DFT results

According to ωB97X-D3(BJ), gaseous GeH3F⁻ (doublet, anion of: fluorogermane) (remark: the ion is at best metastable) has a largest H–Ge–H bond angle of 105 degrees.